Calculations on the SnHF + H channel of gas-phase SnH2F dissociation with r²SCAN-D4//ωB97X-D3(BJ) (remark: not checked against measurements) yield a bond strength (BDE, 0 K) of 1.64 eV.
Calculations on the gas-phase dissociation Al(tBu)2 → Al(tBu) + tBu with B2GP-PLYP-D3(BJ)//ωB97X-D3(BJ) (remark: not checked against measurements) yield a bond strength (BDE, 0 K) of 1.33 eV.
With ωB97M-V//ωB97X-D3(BJ), we obtain for the SeBr2 + Br channel of gas-phase SeBr3 dissociation (remark: not checked against measurements) a bond strength (BDE, 0 K) of 0.54 eV.
Calculations on the gas-phase dissociation Pd(allyl)F → PdF + allyl with r²SCAN-D4//ωB97X-D3(BJ) (remark: not checked against measurements) yield a bond strength (BDE, 0 K) of 3.01 eV.
With B2GP-PLYP-D3(BJ)//ωB97X-D3(BJ), we obtain for the CHFI + I channel of gas-phase CHFI2 dissociation (remark: not checked against measurements) a bond strength (BDE, 0 K) of 2.05 eV.
With ωB97M-V//ωB97X-D3(BJ), we obtain for the dissociation of gaseous NiPr into CH3CHN and CH3 (parent molecule: isopropylnitrene) (remark: not checked against measurements) a bond strength (BDE, 0 K) of 0.86 eV.
With B2GP-PLYP-D3(BJ)//ωB97X-D3(BJ), we obtain for the ZrH2 + Cl channel of gas-phase ZrH2Cl dissociation (remark: not checked against measurements; a structure keeps a stray imaginary mode) a bond strength (BDE, 0 K) of 5.39 eV.
Calculations on the dissociation of gaseous ZrF4(PH3) into ZrF4 and PH3 with r²SCAN-D4//ωB97X-D3(BJ) (remark: not checked against measurements) yield a bond strength (BDE, 0 K) of 0.37 eV.
Calculations on bond breaking in a free MoF molecule to give neutral Mo and F atoms with B2GP-PLYP-D3(BJ)//ωB97X-D3(BJ) (remark: not checked against measurements) yield a bond strength (BDE, 0 K) of 4.83 eV.
Calculations on the gas-phase dissociation BrF2 → BrF + F with r²SCAN-D4//ωB97X-D3(BJ) (remark: not checked against measurements) yield a bond strength (BDE, 0 K) of 1.72 eV.
Calculations on the dissociation of gaseous Ru(CO)3 into Ru(CO)2 and CO with ωB97M-V//ωB97X-D3(BJ) (remark: not checked against measurements) yield a bond strength (BDE, 0 K) of 1.53 eV.
Calculations on the gas-phase dissociation GaMe2Ph → GaMePh + CH3 with r²SCAN-D4//ωB97X-D3(BJ) (remark: not checked against measurements) yield a bond strength (BDE, 0 K) of 3.03 eV.